Simulation summary

With ωB97M-V//ωB97X-D3(BJ), we obtain for gaseous MoCl4(OSiMe3) (name: tetrachloro(trimethylsiloxo)molybdenum) (remark: not checked against measurements) an adiabatic ionization energy of 8.74 eV.
Calculations on the oxidation of the Si–H bond in the SiGe cluster model Si(GeH3)(SiH3)2–H by H2O2 in aqueous solution (3 extra explicit H2O, [etchant] = 1 M, multistep oxidation pathway) with ωB97M-V/C-PCM//B3LYP-D4 (remark: this method missed its lab check) yield an overall free-energy barrier ΔG‡ (25 °C, largest climb from the reactants or any earlier minimum) of 145.4 kJ/mol and a base-10 logarithm of the per-bond Eyring rate in s⁻¹ at 25 °C and an etchant concentration of 1 mol L⁻¹ of -12.7.
With LAK ΔSCF on r2SCAN geometries, we obtain for a metal with a share of the trapped electrons at an O vacancy holding one H (charge -1; with two electrons trapped on metals) in a-In–Ga–Zn–O with cation ratio In:Ga:Zn = 3:1:1 (remark: not checked against measurements; a learned potential made the glass; most sites may ionize in a larger cell; some sites aren't minima in HSE06; some sites include a lasting rearrangement of the glass; most sites are probably less stable than at charge +1) a 1σ spread of the Ga 2p core-level binding-energy shift over 14 sites where that atom is Ga of 0.33 eV.
With HSE06 (partly with r2SCAN force constants) + T-matrix, we obtain for chlorine replacing oxygen in MgO (charge state +1) (remark: not checked against measurements; the defect's scattering is probably a little low; a charged defect's resonance can depend on the cell's size) a frequency of the lowest phonon-scattering resonance, sharp or broad, determined from scattering phase shifts of 7.1 THz.
With r2SCAN-D4/SMD//B3LYP-D4 with 12 explicit outer waters, we obtain for the aqueous equilibrium [Ge(H3SiO4)2(OH)2] + 2 H2O ⇌ [Ge(H3SiO4)2(OH)3(H2O)]⁻ + H⁺ (ligand, in any protonation state: silicate) (remark: the same calculation in ωB97M-V/SMD missed its lab check; the method's mean absolute error on like measurements is 2.6 log units) a −log K_a at 25 °C of 3.5.
Calculations on the gas-phase dissociation La(iPr-fmd)3 → La(iPr-fmd)2 + iPr-fmd (iPr-fmd: N,N'-diisopropylformamidinato) with PBE0-D3(BJ)//ωB97X-D3(BJ) (remark: not checked against measurements) yield a BDE(0 K) of 4.84 eV.
Calculations on Ta on Hf's site in HfO2 [Pca21] (charge -1, spin 1, about C1 symmetry, nucleus: O with 3 Hf at 2.11 to 2.22 Å and 1 Ta at 2.19 Å, 2.19 Å from the atom with the most spin) with r2SCAN on HSE06 geometries (remark: the electron may be partly the host's own; in a test radical the isotropic part was over 25% off the all-electron value) yield a ¹⁷O Fermi contact term of -2.78 MHz and a ¹⁷O dipolar hyperfine coupling T (A∥ = a_iso + 2T) of 1.85 MHz.
With HISS, we obtain for an S vacancy with added 2 H near the interface of amorphous Al2O3 on monolayer MoS2 (1.5 Å into the monolayer MoS2 from interface 1) (remark: one site in one model; not checked against measurements) a total energy gain from adding 2 free H atoms, charge state +1 throughout of 7.60 eV, a total energy gain from adding 2 free H atoms, charge state 0 throughout of 6.63 eV, a binding energy (positive if bound) relative to 2 free H atoms (Fermi level at the VBM of monolayer MoS2) of 8.17 eV, a binding energy (positive if bound) relative to 2 free H atoms (Fermi level at mid-gap of monolayer MoS2) of 6.63 eV and a binding energy (positive if bound) relative to 2 free H atoms (Fermi level at the CBM of monolayer MoS2) of 5.45 eV.
Calculations on O_i in a-In-Ga-Zn-O (In:Ga:Zn = 2:1:1) (site hosting a peroxide (O₂²⁻) unit at defect charge 0, one O lying 2.12 and 2.22 Å from two In atoms, the other 2.01 Å from Zn and 2.16 Å from In) with HISS (remark: a learned potential made the glass; not checked against measurements, and a related check on crystals missed; a single hole may be bound too weakly; one site in one model) yield an effective electron correlation energy (U) of -0.77 eV.
Calculations on a vacant In site close to the coherent, pseudomorphic In0.5Ga0.5As/InP(001) interface (2.2 Å into the In0.5Ga0.5As from interface 1, site bonded to 4 As) with r2SCAN (remark: one site in one model; one charge is only metastable; a nearby site is lower; a lower state of another sort isn't counted; the same calculation in HSE06 missed its lab check) yield a (-2/-3) charge transition level above the VBM of In0.5Ga0.5As of 0.42 eV.
With RPBE, we obtain for a Si dangling bond (backed by two O and one Si) near the interface of SiO2 on Si0.75Ge0.25(110) strained to Si (1.4 Å into the amorphous SiO2 from interface 1, total charge 0, reaction: Si-F + H2O → Si-OH + HF) (remark: one path at one site in one model; an end point may not be fully relaxed; not checked against measurements) a final-state energy minus the summed energies of the separate neutral passivated site and gas-phase H2O molecule of 0.79 eV.
With PBEsol, we obtain for mercury substituted into the Σ9 (221)[1-10] symmetric tilt grain boundary of fcc aluminum (areal density of 1 Hg per 0.48 nm² of interface, extension normal to the interface at 0 K, in-plane cell vectors frozen, 80-site bicrystal, minimum width 5.6 Å, interfaces 14 Å apart, strain relative to the Hg-free bicrystal length, tensile stress positive) a normal stress at 18% elongation of 8.3 GPa and a normal stress at 19.5% elongation of 8.6 GPa.
With r2SCAN, we obtain for Cl on O's site in amorphous Ga-Zn oxide (Ga:Zn = 1:2) (mean over sites) (remark: a learned potential made the glass; not checked against measurements; a lower hop is often missed; one hop doesn't show how mobile it is) a lowest single-jump migration energy of Cl (charge +1) of 1.77 eV.
Calculations on the reaction CC(O)CHC(O)O* → OC(O)CHCO* + C* on Rh(100) with harmonic transition-state theory on optB88-vdW//rev-vdW-DF2 (remark: the same calculation in rev-vdW-DF2 missed its lab check on barriers) yield a 200 °C forward rate constant, log10(k/s⁻¹) of 3.8, a 300 °C forward rate constant, log10(k/s⁻¹) of 5.5, a 400 °C forward rate constant, log10(k/s⁻¹) of 6.7 and a log10 of the backward rate constant in site⁻¹ s⁻¹ at 300 °C and unit coverages of -2.1.
With RPBE on r2SCAN geometries, we obtain for Au migration by the vacancy mechanism in Ta2AlC [P63/mmc] (on Al's site, paired with a vacancy of Al) (remark: not checked against measurements) a solute–vacancy binding energy (positive = attractive) of -0.09 eV.
With PBEsol ΔSCF on r2SCAN+rVV10 geometries, we obtain for a C atom (bonded to H and 2 C, and to W of the surface; C-C 1.50 to 1.52 Å, C-surface W 2.24 Å; one of 2 alike) of intact adsorbed RuCp2 on clean W(110) surface (0.88 nm⁻² coverage) (remark: its lab check passed, but had no case like this; partly dissociated, with a bond stretched by over 18%) a binding energy of the C 1s photoemission line (zero at the Fermi level, calibrated using one measured line) of 283.91 eV.